Simulation summary

InAlSb2 (space group P-4m2), biaxially strained by +1.5% in the (001) plane by GW (G₀W₀@PBE) -> calculated VBM–CBM gap 1.1 eV
Cu2WS2Se2 (space group Fmm2), at 4 GPa by HSEsol -> calculated VBM–CBM gap 1.3 eV
MgZnO2 (space group P3m1), biaxially strained by +1% in the (0001) plane by GW (G₀W₀@PBE) -> calculated VBM–CBM gap 3.4 eV; vs measured: Mg0.5Zn0.5O (alloy): band gap 4.5 eV (film, metastable solid solution)
B2 ScAl, biaxially strained by +1.2% in the (001) plane by PBEsol -> calculated VBM–CBM gap 0.0 eV